DFT results

compound	symmetry	case	method	remark	result
CuO4U	P21/c, No. 14	-	LDA	doubtful: it includes the strain energy of another functional's geometry	ΔEf -2.47 eV/atom
K2NiF4 (potassium tetrafluoronickelate)	I4/mmm, No. 139	(001) slab, 6.5 Å film	r²SCAN+rVV10	not the ground state	largest single-site spin moment (m_max) 1.722 μ_B
Ca4SnTe5	I4/mmm, No. 139	-	HSE	-	real refractive index (193 nm) 1.663; extinction coefficient at 193 nm 1.982
AgGa2Pd2Sc(10-10) slab	P-3m1, No. 164	7.6 Å film	MACE-MPA-0 (machine-learned potential)	-	surface energy per unit area 1.13 J/m2
CoCu2Ti	Fmmm, No. 69	-	EAM (force field)	doubtful: it relaxed to a cell whose proportions differ from the given one's by over 8%	V/N 12.9 Å^3/atom
N4V3W3	P4mm, No. 99	-	PET-MAD-S 1.6 (machine-learned potential)	-	V/N 10.4 Å^3/atom
AuPt2Te3(0001) slab	P-3m1, No. 164	5.1 Å film	r²SCAN+SOC	-	average DOS within approximately ±0.2 eV of the Fermi level 0.322 states/eV per atom
As2Sb2TiZr3	P3m1, No. 156	yttrium-for-zirconium substitution (site 2 of 3), 1 in 12	HSE	-	energy of substitution -0.42 eV
Cr12Pd3Rh	Fm-3	-	PET-OMat-S (machine-learned potential)	-	G_Hill 62.26 GPa; Hill Young's modulus EH 159.1 GPa; highest phonon frequency at q = 0 for the cell used in the calculation 263.2 cm⁻¹; ΔH_mix relative to Cr3Rh (Pm-3n) and Cr3Pd (Pm-3n) 2.069 meV atom⁻¹; isotropic Poisson ratio (VRH) 0.278; isotropic aggregate VP 4.837 km/s
Cd7MgSe4Te4	P3m1, No. 156	neutral vacancy on the selenium sublattice (site 1 of 4), 48-atom cell	r²SCAN0	-	theoretical maximum gap around the Fermi energy 2.010 eV; theoretical E_LUMO − E_HOMO 2.010 eV
MoV8(100) slab	I4/mmm, No. 139	13.4 Å film	LDA	-	workfunction 4.02 eV
S2Se8Sn4Ti	P3m1, No. 156	arsenic-for-sulfur substitution (site 2 of 2), 1 in 6	LDA	doubtful: it includes the strain energy of another functional's geometry	energy of substitution 1.52 eV
MnIr4	I4/m	(001) surface, 7.6 Å film	HSEsol	not the ground state	theoretical Eg 0.00 eV
Ga6RhY2	P-3, No. 147	neutral rhodium-on-gallium antisite, 27-atom cell	HSEsol	-	average DOS within approximately ±0.4 eV of the Fermi level 0.409 states/eV per atom
Al3Co4Ta	I4/mmm, No. 139	-	BLYP	-	magnetic moment per atom 0.23 Bohr magnetons per atom
La5RuTe4(001) slab	I4/m, No. 87	12.8 Å film	HSE	doubtful: it includes the strain energy of another functional's geometry	surface energy per unit area 0.42 J/m2